With rVV10, we obtain for W2Zr2S7Se in P3m1 a volume of 21.0 Å³/atom.